Calculated properties

[r²SCAN] silicon carbide (space group No. 164): shear modulus μ = 185 GPa, modulus of elasticity = 431 GPa; vs observed: SiC (alpha, P63mc): shear modulus = 192 GPa (293 K); SiC (α (6H), P63mc): Young's modulus = 450 GPa
[r²SCAN] Sn5O6 (space group No. 14): r2SCAN-calculated ε_inf = 6.03
[r²SCAN] Ni4PtB2S (space group No. 140): net spin moment = 0.0 μB/atom
[HSE06] Bi2ZrO5 (space group Pnma): computed Eg = 2.5 eV
[PBEsol] ThCu6Ga6 (space group No. 71): density = 9.06 g cm⁻³, density of states at the Fermi energy = 0.31 per eV per atom
[r2SCAN, against HSE06's band edges] ST12 germanium, substitutional indium atom: donor CTL below the CB minimum = 0.83 eV, deepest defect level measured from the nearest band edge = 0.13 eV, In acceptor level above the valence band maximum = 0.13 eV
[r²SCAN] K3Er2(PO4)3 (space group C2/c): EST (hole) = 0.99 eV, energy of the self-trapped hole level above the valence band maximum = 2.55 eV
[vdW-DF-cx] SrCaN (space group P3m1): density = 3.04 g cm⁻³, ΔE vs. competing phases = 18 meV atom⁻¹, density of states at the Fermi energy = 0.30 per eV per atom